DFT results

According to TASK on r2SCAN geometries, 4H-SiC (P63mc) with Te on 1.56% of the C sites (7.6×10²⁰ cm⁻³) (periodic array of neutral dopants, site beside 4 Si (hexagonal), at the undoped r2SCAN lattice, site symmetry m, no spin-orbit coupling) (remark: not checked against measurements; another form is close in energy, and other methods may prefer it; the valence band edge is ill-defined) has a computed centroid of the second-lowest in-gap impurity band, measured from the valence band maximum of 2.20 eV, a computed bottom of the second impurity band from the bottom of the gap, referenced to the valence band maximum of 1.86 eV, a computed maximum energy of the second-lowest defect band in the gap above the VBM of 2.35 eV, a filled fraction of the second-lowest in-gap dopant band of 100 %, a fraction on the tellurium atom of the second-lowest impurity band in the gap of 5 % and a share on Te's neighbours of the second-lowest impurity band in the gap of 24 %.
At the HSE06 on r2SCAN geometries level, 4H-SiC:Cd (P63mc, [Cd] = 3.0×10²¹ cm⁻³, 6.25% of C sites) (dopants: neutral and periodic, site: hexagonal, neighbors: 4 Si, lattice: undoped r2SCAN, site symmetry: 3m, SOC: off) (remark: not checked against measurements; the structure may be peculiar to so small a cell; another form is close in energy, and other methods may prefer it) shows a computed centroid of the second-lowest in-gap impurity band, measured from the valence band maximum of 2.41 eV, a computed bottom of the second impurity band from the bottom of the gap, referenced to the valence band maximum of 1.98 eV, a computed maximum energy of the second-lowest defect band in the gap above the VBM of 2.63 eV, a filled fraction of the second-lowest in-gap dopant band of 100 %, a fraction on the cadmium atom of the second-lowest impurity band in the gap of 30 % and a share on Cd's neighbours of the second-lowest impurity band in the gap of 28 %.
According to TASK on r2SCAN geometries, rutile GeO2 (P42/mnm) doped with Ce on 6.25% of the Ge sites (2.2×10²¹ cm⁻³) (periodic array of neutral dopants, at the undoped r2SCAN lattice, site symmetry mmm, no spin-orbit coupling) (remark: not checked against measurements; another form is close in energy, and other methods may prefer it) has a computed centroid of the second-lowest in-gap impurity band, measured from the valence band maximum of 3.68 eV, a computed bottom of the second impurity band from the bottom of the gap, referenced to the valence band maximum of 3.66 eV, a computed maximum energy of the second-lowest defect band in the gap above the VBM of 3.70 eV, a filled fraction of the second-lowest in-gap dopant band of 0.0 %, a fraction on the cerium atom of the second-lowest impurity band in the gap of 91 % and a share on Ce's neighbours of the second-lowest impurity band in the gap of 6 %.